Computed values

Q: What does DFT (PBEsol) give for MnFe3PtNi3 (Cm) (remark: not the ground state)?
A: The energy of formation is 0.02 eV per atom.

Task: estimate the DFT (r2SCAN) result for Na$_{3}$LiGa$_{4}$C$_{4}$ (P$\bar{6}$m2).
Answer: energy of formation 0.25 eV per atom